Computed values

## Sn3Ge8Pb (P3m1)
r²SCAN results
lowest zone-center optical phonon frequency (negative if imaginary): 27.29 cm^-1

## Ag3ZrF7 (Cm), on the lattice of Ag3TiF7
r2SCAN+rVV10 results
computed electronic band gap: 1.78 eV